Q: What does PBEsol give for ordered Mg0.4Zn0.6O (space group Imm2) (+1% biaxial strain in the (001) plane)?
A: The volume is 11.9 Å³ per atom.